Calculated properties

DFT (PBEsol) gives ScPtAu [I4mm, No. 107] an elastic tensor component C13 of 122.2 GPa, an elastic tensor component C33 of 244.6 GPa, an elastic tensor component C44 of 62.73 GPa, a free-carrier plasma energy averaged over all directions of 4.614 eV, an in-plane Drude plasma frequency of 4.405 eV and an intraband plasma frequency ωp (E ∥ c) of 5.005 eV.

DFT (PBEsol) gives SrCuSb [P-6m2, No. 187] an elastic tensor component C13 of 21.23 GPa, an elastic tensor component C33 of 82.42 GPa, an elastic tensor component C44 of 26.73 GPa, a free-carrier plasma energy averaged over all directions of 2.269 eV, an in-plane Drude plasma frequency of 2.505 eV and an intraband plasma frequency ωp (E ∥ c) of 1.702 eV.

HSE06 hybrid DFT gives Ti2Pt [I4/mmm] an elastic tensor component C13 of 147.3 GPa, an elastic tensor component C33 of 215.4 GPa, an elastic tensor component C44 of 106.7 GPa, a ν (Hill average) of 0.310, an aggregate compressional wave velocity VP of 5.282 km s⁻¹ and a shear sound speed (polycrystalline) of 2.769 km s⁻¹.

rVV10 predicts that In2CdF4 [I4/mmm, No. 139] has an elastic tensor component C13 of 18.67 GPa, an elastic tensor component C33 of 38.72 GPa, an elastic tensor component C44 of 17.38 GPa and a ν (Hill average) of 0.273.

DFT (PBEsol) predicts that AgGaGeS4 [I-4, No. 82] has an elastic tensor component C13 of 34.96 GPa, an elastic tensor component C33 of 57.65 GPa, an elastic tensor component C44 of 28.92 GPa, a ν (Hill average) of 0.283, an aggregate compressional wave velocity VP of 3.991 km s⁻¹ and a shear sound speed (polycrystalline) of 2.196 km s⁻¹.

DFT (PBEsol) gives TaAgPtZn [I-4m2] an elastic tensor component C13 of 193.7 GPa, an elastic tensor component C33 of 226.4 GPa, an elastic tensor component C44 of 87.94 GPa, a ν (Hill average) of 0.403, an aggregate compressional wave velocity VP of 4.141 km s⁻¹ and a shear sound speed (polycrystalline) of 1.669 km s⁻¹.

HSEsol predicts that MoIr2Cu [P4/mmm, No. 123] has an elastic tensor component C13 of 228.0 GPa, an elastic tensor component C33 of 371.3 GPa, an elastic tensor component C44 of 175.5 GPa, a ν (Hill average) of 0.291, an aggregate compressional wave velocity VP of 5.404 km s⁻¹ and a shear sound speed (polycrystalline) of 2.936 km s⁻¹.

DFT (PBEsol) predicts that ScPd2Cu [P4/mmm] has an elastic tensor component C13 of 123.8 GPa, an elastic tensor component C33 of 224.4 GPa, an elastic tensor component C44 of 67.31 GPa, a ν (Hill average) of 0.321, an aggregate compressional wave velocity VP of 5.163 km s⁻¹ and a shear sound speed (polycrystalline) of 2.650 km s⁻¹.